First-principles data

DFT-r2SCAN gives Sc solute at the (11-21)[1-100] STGB in hcp Ru (substituted for Ru, areal solute concentration 2.39 atoms/nm²) a shortest Sc-Ru distance of 2.52 Å, a Bader charge of the Sc solute of 1.48 e and an expansion normal to the boundary, relative to the clean one of 0.05 Å.